Calculated properties

The K_Ba defect in tetragonal Ba3Hf2O7 in I4/mmm, tetragonal (site 4e at 0 0 0.19) was studied in r²SCAN with HSE06 band edges, where its emission width at 300 K (electron capture at charge 0) equals 0.61 eV.

monoclinic CdZnTe2 in Cm, monoclinic was studied in r²SCAN+rVV10, where its energy of formation equals -0.52 eV/atom.